CuGaRhSe4 (P4122) / r²SCAN / calculated energy gap 0.00 eV
tetragonal WFeRu2 (P4/mmm, No. 123) / HSE / calculated energy gap 0.00 eV
monoclinic TlMnTiTe3 (P21/m, No. 11) / HSE / calculated energy gap 1.12 eV
triclinic Rb4HfO4 (P-1, No. 2) / HSE / calculated energy gap 4.09 eV